DFT results

With HISS, we obtain for near-interfacial V_O defect with one N atom added, a-Al2O3 on a-InGaZn4O7 (6.4 Å into the a-InGaZn4O7 from interface 1) (remark: one site in one model; shallow levels aren't counted; the passivant doesn't stay bonded at the defect; a nearby site is lower; a lower state of another sort isn't counted; includes a wider rearrangement of the stack; a more oxidized form may be more stable) a stable charge state at the VBM of amorphous InGaZn4O7 of 5 e.